Task: estimate the PBEsol result for a (100)-oriented surface of Sr2TiO3F2 in #129 (film thickness 3.8 Å).
Answer: surface energy 0.54 J/m²

Task: estimate the PBEsol result for a sulfur dopant on a selenium site (SSe) (site 5 of 7) in Y4ScSe7 in #8 (1-in-21 replacement).
Answer: substitution energy -0.39 eV